We ran r2SCAN with semicore states on an In atom (bonded to 5 O at 2.02 to 2.57 Å) in a-InGaZnO₄ (low density, 5.24 g/cc) (melt-quench model no. 1, without defects) (remark: such values missed their lab check, which had only other elements; a learned potential made the glass) and found that its ¹¹⁵In NQCC (C_Q) is 285 MHz.
When hydrogen at an interstitial site (Hᵢ) in h-boron nitride (at the measured lattice, charge +1, atom: N with 1 H at 1.04 Å and 3 B at 1.53 Å, 1.0 Å from the defect) is calculated with r2SCAN meta-GGA, the ground-state partial charge on nitrogen from Bader analysis is -2.00 e and the Bader charge difference Δq of N (defective minus pristine crystal) is 0.22 e.
When the dissociation of adsorbed SiI into adsorbed I and Si atoms on the Si-terminated (111) surface of C54-TiSi₂ is calculated with r2SCAN+rVV10//rev-vdW-DF2 (remark: not checked against measurements; the surface itself rearranges), the reaction energy for separately adsorbed reactants and products is -0.22 eV.
We ran HSE06-D3(BJ)//r2SCAN+rVV10 on the reaction O-[C4H12NSi]* + Ru(EtCp)(NC4H4) → O-Ru(NC4H4)* + [C4H12NSi]EtCp (Ru(EtCp)(NC4H4) = (ethylcyclopentadienyl)(pyrrolyl)ruthenium) at a full inhibitor layer of bis(dimethylamino)dimethylsilane (bound by SiMe2(NMe2)2 + H* → SiC4H12N* + C2H7N; 0.7 per nm²) on methylated a-SiO₂ representing SiOCH, with surface densities of 2.8 nm⁻² for Si-CH₃ and 1.4 nm⁻² for OH (supercell area of 1.45 nm²) (remark: not checked against measurements; one patch of a glass that a learned potential made; the slab may have a lower form) and found that its E(adsorbed products) − E(separated reactants) is 2.98 eV and its energy of the separated products relative to the separated reactants is 3.94 eV.
When the surface step Al(Me-amd)(CH₃)₂* → Al(CH₃)₂* + Me-amd* on the Al/Ir-terminated IrAl(110) surface (Me-amd: N,N'-dimethylacetamidinate) is calculated with rev-vdW-DF2 (remark: this method missed its lab check), the forward barrier Ea,fwd, referenced to the adsorbed reactant is 0.17 eV and the saddle-point energy with respect to the gaseous reactant is -1.81 eV.
We ran r2SCAN meta-GGA on F on O's site next to N on O's site in HfZrO4 (space group Pc) (polar orthorhombic phase, Hf and Zr in alternate (001) planes, charge -2, on the O site with 2 Zr at 2.04 to 2.16 Å and 1 Hf at 2.13 Å and the O site with 2 Hf at 2.12 to 2.24 Å and 2 Zr at 2.15 to 2.26 Å, atom: F with 2 Zr at 2.23 to 2.28 Å, 1 Hf at 2.24 Å, 6 O at 2.49 to 2.83 Å and 1 N at 2.83 Å, part of the defect) and found that its ground-state partial charge on fluorine from Bader analysis is -0.82 e.
We ran r2SCAN ΔSCF on HSE06 geometries on an O atom (bonded to 2 Si at 1.60 to 1.70 Å with an angle of 152°; 2.3 Å from the defect's centre; 1.0 Å into the amorphous SiO2 from the Si/SiO2 interface at the channel's upper face) at interstitial H (charge -1; 0.9 Å into the amorphous SiO2 from the Si/SiO2 interface at the channel's upper face) in a stack of HfO2/SiO2 on Si(001) (remark: atoms' shifts narrowly missed their lab check; one small model of the interface) and found that its O 1s BE shift vs. the same atom without the defect is -1.04 eV.
When cation-codoped polar orthorhombic Hf₀.₅Zr₀.₅O₂ containing In (3.12% of cation sites) and Ta (3.12% of cation sites) (σ = 0, Hf₁₅Zr₁₅InTaO₆₄ SQS (one configuration), monodomain, direction 1 = longest axis, direction 3 = +P defined from the fluorite structure) is calculated with GGA-PBEsol (remark: not checked against measurements), the piezoelectric strain constant d33 is -2.2 pm/V, the piezoelectric strain constant d31 is -3.1 pm/V, the piezoelectric strain constant d32 is -2.2 pm/V, the piezoelectric strain constant d15 is -3.0 pm/V, the piezoelectric strain constant d24 is 8.4 pm/V and the piezoelectric strain coefficient d33,f of a laterally clamped film, along c is -3.90 pm/V.
We ran RPBE//rev-vdW-DF2 on N₂H₄(ads) → NH₂NH(ads) + H(ads) on Mo(110) at a NH precoverage of 7.1 nm⁻² (A = 1.12 nm²) (remark: not checked against measurements; the layer rearranges into a lower form than its reference; the layer has a lower arrangement that the search missed; the search may have missed a lower arrangement of the layer) and found that its reaction energy for separately adsorbed reactants and products is -1.03 eV.
We ran ωB97M-V/C-PCM//B3LYP-D4 on the aqueous cleavage of the Ge-Si bond of GeH-Si at a corner of a ten-atom cage cut from silicon and capped with H, as on a (111) face, with Si elsewhere (a cluster model of SiGe) by OH⁻ (3 further explicit waters, etchant at 1 mol/L, direct path with no adduct) (remark: this method missed its lab check) and found that its Gibbs energy change ΔG for forming the prereaction complex from the separated reactants at 25 °C is 40.6 kJ/mol, its G_rel of the intermediate after bond scission and attachment of a new group to the center (25 °C, reference: separated reactants) is 99.6 kJ/mol, its Gibbs free energy change from the isolated reactants to the second transition state (hydrogen transfer) at 25 °C is 123.8 kJ/mol and its Gibbs free energy change from the separated reactants to the product complex at 25 °C is 50.9 kJ/mol.
When an In atom (bonded to 5 O at 2.05 to 2.15 Å) in amorphous In-Ga-Zn-O (In:Ga:Zn = 1:2:1) (melt-quench model no. 1, without defects) is calculated with r2SCAN meta-GGA (remark: such values missed their lab check, which had only other elements; a learned potential made the glass), the ¹¹⁵In NQCC (C_Q) is 75 MHz and the quadrupolar asymmetry parameter ηQ is 0.65.
When the gas-phase ion-pair formation e⁻ + PMe2(NCO) → PMe(NCO)⁺ + CH3⁻ + e⁻ is calculated with ωB97M-V//ωB97X-D3(BJ) (remark: not checked against measurements), the Eth (thermochemical, 0 K) is 10.74 eV.
When gaseous B(OMe)3 is calculated with PBE0-D3(BJ), the dipole moment is 0.00 D, the energy of the highest-lying occupied molecular orbital is -8.16 eV, the calculated HOMO/LUMO gap, ΔEH-L is 8.04 eV, the zero-point vibrational energy is 350.1 kJ/mol, the S°_298 is 385 J/(mol K) and the harmonic IR peak position of the most intense band is 1401 cm^-1.
We ran r2SCAN ΔSCF on HSE06 geometries on an O atom (bonded to 2 Si at 1.61 to 1.62 Å with an angle of 159°; 3.5 Å from the defect's centre; 0.2 Å into the Si from the interface) at a Si dangling bond (backed by three O) (charge 0; spin moment 1 μB; 2.6 Å into the amorphous SiO2 from the interface) in a stack of SiO2 on Si(001) (model 2) (remark: atoms' shifts narrowly missed their lab check; one small model of the interface; the mean of any spin-split line; includes this model's interface dipole) and found that its core-level shift (CLS) of O 1s from its mean binding energy inside the pristine (defect-free) amorphous SiO₂ is -1.13 eV.
We ran r2SCAN+rVV10//rev-vdW-DF2 on adsorbed CH₃C(C)CHC(CH₂)CH₂ on Ru(10-15) (remark: the same calculation in rev-vdW-DF2 missed its lab check) and found that its formation energy (reference species: CH₄(g), H₂(g)) is 4.99 eV.
When C on Si's site next to interstitial H in β-Si3N4 (space group P63/m) (charge +1, C1 symmetry, local vibrational mode: the 4th highest of 5, shared by the defect's C and H) is calculated with r2SCAN meta-GGA, the vibration angle of the defect's C atom with respect to the c-axis is 14 degrees.